DFT results

Q: What does DFT-r2SCAN give for Co3Ni2 in R-3m?
A: The mean Ni 2p3/2 core-level shift due to screening is -0.69 eV.

Task: estimate the DFT-r2SCAN result for Ni2Pd3 in C2/m, monoclinic (element: Ni).
Answer: mean Ni 2p3/2 core-level shift due to screening -1.13 eV

Q: What does DFT-r2SCAN give for Ba3Ni2 in P-6m2, hexagonal (element: Ni)?
A: The mean Ni 2p3/2 core-level shift due to screening is -0.26 eV.